Simulation summary

tetragonal Er5Tl3 (space group No. 140) | r²SCAN | unscreened plasma energy of free electrons: 1.39 eV | least unscreened plasma energy over polarisations: 1.30 eV | lowest plasmon: 11.60 eV | plasmonic quality −ε1/ε2 at 633 nm: 0.38 | sunlight absorbed by an opaque piece: 46 % | daylight through a 10 nm film: 43 %
tetragonal Sc2Rh5P2 (space group No. 123) | r²SCAN (remark: metallic, and in good metals electrons carry most of the heat) | bulk over shear modulus: 2.05 | longitudinal sound speed: 6.14 km/s | transverse sound speed: 3.34 km/s | mean sound speed: 3.72 km/s | Debye temperature: 451 K | minimum lattice thermal conductivity: 1.2 W/(m K)
monoclinic RbCuScSe3 (space group No. 11) | r2SCAN+rVV10 | wavelength (dip in reflectance): 720 nm | reflectance (dip in reflectance): 13 %
Ba3LaSb2O9 (space group P-3m1) | r²SCAN | unscreened plasma energy of free electrons: 2.09 eV | least unscreened plasma energy over polarisations: 0.59 eV | lowest plasmon: 1.18 eV | interband onset: 1.99 eV | width of clear window above plasmon: 0.81 eV | sunlight absorbed by an opaque piece: 80 %
BaSr2In9 (space group R-3m) | r²SCAN | plasma frequency: 4.44 eV | rms Fermi velocity: 6.58 ×10⁵ m/s | resistivity times mean free path: 17.5 ×10⁻¹⁶ Ω m² | lowest plasma frequency: 4.43 eV | highest plasma frequency: 4.47 eV | resistivity times mean free path along best axis: 17.0 ×10⁻¹⁶ Ω m²
BaAg6As2 (space group P4/mmm) | r²SCAN | elastic constant (C11): 106 GPa | elastic constant (C12): 18.8 GPa | elastic constant (C13): 57.0 GPa | elastic constant (C33): 80.4 GPa | elastic constant (C44): 25.9 GPa | elastic constant (C66): 12.9 GPa
orthorhombic RbMgRhF6 (space group No. 74) | r²SCAN | energy above hull: 0.0 meV/atom | cohesive energy: 4.27 eV/atom | density: 4.00 g/cm³
orthorhombic LiAlB14 (space group No. 74) | r²SCAN | elastic constant (C11): 547 GPa | elastic constant (C12): 44.9 GPa | elastic constant (C13): 92.3 GPa | elastic constant (C22): 458 GPa | elastic constant (C23): 37.0 GPa | elastic constant (C33): 461 GPa
monoclinic FrSbS2 (space group No. 15) | r2SCAN+rVV10 | electron density of states mass: 1.2 m_e | effective density of conduction states at 300 K: 3.2e+19 per cm³ | distance to the next conduction band: 0.15 eV | hole mass: 3.3 m_e | hole density of states mass: 3.3 m_e | effective density of valence states at 300 K: 1.5e+20 per cm³
orthorhombic KNa2AlO3 (space group No. 62) | r²SCAN | volume: 13.8 Å³/atom
monoclinic Li2Co(CO3)(SO4) (space group No. 11) | r2SCAN+U | formation energy: -1.80 eV/atom
orthorhombic AgZn5Al2 (space group No. 55) | r²SCAN | resistivity times mean free path along worst axis: 9.73 ×10⁻¹⁶ Ω m²
cubic MgCoIrGa (space group No. 216) | r²SCAN | states at Fermi level with spin-orbit coupling: 0.25 per eV per atom
monoclinic SrSc(PO4)2 (space group No. 12) | r²SCAN | mean Bader charge (Sr): 1.72 e | mean Bader charge (Sc): 2.21 e | mean Bader charge (P): 3.89 e | mean Bader charge (O): -1.46 e
Sr6Cu3P5 (space group P42mc) | r2SCAN+rVV10 | distance to the next valence band: 0.00 eV
Zr2PtGe (space group P21/m) | r²SCAN | mean Bader basin volume (Zr): 14.5 Å³ | mean Bader basin volume (Pt): 26.3 Å³ | mean Bader basin volume (Ge): 22.3 Å³
BiZnIn2O6 (space group R3) | r²SCAN | electrons per atom (filled shells, In 5s): 0.6 | band centre from the valence band top (filled shells, In 5s): -6.02 eV | electrons per atom (filled shells, In 5p): 0.7 | band centre from the valence band top (filled shells, In 5p): -4.35 eV | electrons per atom (filled shells, O 2p): 5.0 | band centre from the valence band top (filled shells, O 2p): -3.43 eV
monoclinic LiCa2IO6 (space group No. 14) | r²SCAN | elastic constant (C44): 78.5 GPa | elastic constant (C55): 63.4 GPa | elastic constant (C66): 35.3 GPa | elastic constant (C15): 3.1 GPa | elastic constant (C25): -5.5 GPa | elastic constant (C35): 1.3 GPa
tetragonal Hf2NiSi2 (space group No. 127) | r²SCAN | mean Bader basin volume (Hf): 14.1 Å³ | mean Bader basin volume (Ni): 15.3 Å³ | mean Bader basin volume (Si): 17.1 Å³
monoclinic Rb2ScUSe4 (space group No. 10) | r2SCAN+rVV10 | mean Bader charge (Rb): 0.78 e | mean Bader charge (Sc): 1.81 e | mean Bader charge (U): 1.85 e | mean Bader charge (Se): -1.30 e
monoclinic Au6Zn2Ga (space group No. 12) | r²SCAN | plasma frequency: 7.24 eV | rms Fermi velocity: 10.9 ×10⁵ m/s | resistivity times mean free path: 10.7 ×10⁻¹⁶ Ω m² | lowest plasma frequency: 6.95 eV | highest plasma frequency: 7.54 eV | resistivity times mean free path along best axis: 9.86 ×10⁻¹⁶ Ω m²
orthorhombic KLa2CuS4 (space group No. 63) | r2SCAN+rVV10 | electrons per atom (filled shells, K 3p): 6.0 | band centre from the valence band top (filled shells, K 3p): -13.42 eV | electrons per atom (filled shells, La 5d): 1.8 | electrons per atom (filled shells, La 4f): 0.2 | band centre from the valence band top (filled shells, La 4f): -1.67 eV | electrons per atom (filled shells, Cu 3d): 9.7
stibivanite (VSb2O5) (space group No. 15) | r2SCAN+U | elastic constant (C11): 93.1 GPa | elastic constant (C12): 3.7 GPa | elastic constant (C13): -7.9 GPa | elastic constant (C22): 28.2 GPa | elastic constant (C23): 26.1 GPa | elastic constant (C33): 136 GPa
cubic V6IrPd (space group No. 200) | r²SCAN | electrons per atom (filled shells, V 3d): 3.9 | band centre from the Fermi level (filled shells, V 3d): -1.88 eV | electrons per atom (filled shells, Ir 5d): 7.8 | band centre from the Fermi level (filled shells, Ir 5d): -4.09 eV | electrons per atom (filled shells, Pd 4d): 9.0 | band centre from the Fermi level (filled shells, Pd 4d): -4.67 eV
tetragonal ordered Mg0.5Cd0.25Zn0.25O (space group No. 121) | r²SCAN | field gradient Vzz (Mg): 0.76 ×10²¹ V/m² | field gradient's asymmetry (Mg): 0.00 | quadrupole coupling size (Mg): 3.65 MHz | highest NQR line (Mg): 1.09 MHz | field gradient Vzz (Cd): 0.21 ×10²¹ V/m² | field gradient's asymmetry (Cd): 0.00
tetragonal Co3Ni (space group No. 123) | r²SCAN | permittivity at 633 nm (ε1): -11 | permittivity at 633 nm (ε2): 19
monoclinic ZnMo2O7 (space group No. 4) | r²SCAN | mean Bader basin volume (Zn): 10.9 Å³ | mean Bader basin volume (Mo): 10.6 Å³ | mean Bader basin volume (O): 16.7 Å³
cubic HfNiIrAl (space group No. 216) | r²SCAN | magnetic moment: 0.00 μB/atom
cubic Fe2TaGe (space group No. 225) | r²SCAN | states at the Fermi level: 0.26 per eV per atom
orthorhombic PuRuB4 (space group No. 65), 99Ru Mössbauer spectrum | r²SCAN | isomer shift against Ru metal (Ru): -0.19 mm/s | quadrupole coupling (Ru): 0.24 mm/s | field gradient Vzz (Ru): 3.09 ×10²¹ V/m² | field gradient's asymmetry (Ru): 0.74
hexagonal CsNiBr3 (space group No. 194) | r2SCAN+U+rVV10 shifted to the HSE06 gap | refractive index at 589 nm (across c): 1.93 | refractive index at 589 nm (along c): 1.96
monoclinic ErScO2Se (space group No. 11) | r²SCAN | distance to the next valence band: 0.29 eV